First-principles data

At the r²SCAN+D4 level, O_N in w-boron nitride (P63mc, No. 186) (1 in 18) (remark: doubtful: it includes the strain energy of another functional's geometry) shows a ΔE_sub of 3.48 eV.

At the DFT-r2SCAN level, Sn substituting for Ge in GeSb2Te4 (R-3m) (1 in 4) shows a ΔE_sub of -0.55 eV.

According to DFT-r2SCAN, Sr_La in cubic Y3LaSe4 (Pm-3m, No. 221) (1 in 4) has a ΔE_sub of -0.02 eV.

At the SevenNet-l3i5+D3(BJ) (machine-learned potential) level, Si_Ga (site 1 of 3) in trigonal Ga3InS4 (P3m1, No. 156) (1 in 12) shows a ΔE_sub of 0.47 eV.

According to DFT (LDA), Bi_Te (site 2 of 4) in trigonal Mo3WSe4Te4 (P3m1, No. 156) (1 in 12) (remark: doubtful: it includes the strain energy of another functional's geometry) has a ΔE_sub of 1.32 eV.

According to DFT (LDA), Hg_Ga in monoclinic GaNaK2As2 (C2/c, No. 15) (1 in 4) (remark: doubtful: it includes the strain energy of another functional's geometry) has a ΔE_sub of 1.21 eV.

At the DFT-r2SCAN level, Zn_Ga (2-fold site) in tetragonal Ga5Pd (I4/mcm, No. 140) (1 in 20) (remark: doubtful) shows a ΔE_sub of -0.02 eV.

According to r²SCAN+SOC, Br_N in NaCl-type thorium mononitride (1 in 16) (remark: doubtful: it includes the strain energy of another functional's geometry) has a ΔE_sub of 3.19 eV.